DFT results

We ran r2SCAN+rVV10 on tetragonal Ba2O (P4/nmm) and found that its shear elastic modulus is 7 GPa and its Young's modulus (Y) is 19 GPa.
When trigonal NaSr5Ni6Ir2Zn2Si2 (P-3m1) is calculated with r2SCAN+rVV10, the shear elastic modulus is 18 GPa and the Young's modulus (Y) is 48 GPa.
We ran DFT (r2SCAN) on monoclinic Nb6O13 (C2/m) and found that its shear elastic modulus is 55 GPa and its Young's modulus (Y) is 150 GPa.
We ran DFT (r2SCAN) on cubic ThIr2 (Fd-3m) and found that its shear elastic modulus is 81 GPa and its Young's modulus (Y) is 215 GPa.
We ran DFT (r2SCAN) on trigonal MgHfTiRu3 (P3m1) and found that its shear elastic modulus is 83 GPa and its Young's modulus (Y) is 217 GPa.
We ran DFT (r2SCAN) on hexagonal YSiO3F (P-62c) and found that its shear elastic modulus is 53 GPa and its Young's modulus (Y) is 142 GPa.
When orthorhombic SnAs2 (Pnnm) is calculated with DFT (r2SCAN), the shear elastic modulus is 23 GPa and the Young's modulus (Y) is 61 GPa.
We ran DFT (r2SCAN) on orthorhombic Co2ScO2(BO3) (Pbam) and found that its shear elastic modulus is 67 GPa and its Young's modulus (Y) is 178 GPa.
We ran DFT (r2SCAN) on rhombohedral EuB2O4 (R-3) and found that its shear elastic modulus is 22 GPa and its Young's modulus (Y) is 59 GPa.
We ran DFT (r2SCAN) on orthorhombic LiAu2 (Cmcm) and found that its shear elastic modulus is 33 GPa and its Young's modulus (Y) is 89 GPa.
When cubic Gd3GaO (Pm-3m) is calculated with DFT (r2SCAN), the shear elastic modulus is 48 GPa and the Young's modulus (Y) is 121 GPa.
We ran r2SCAN+rVV10 on monoclinic LiInSeS (C2/m) and found that its shear elastic modulus is 14 GPa and its Young's modulus (Y) is 36 GPa.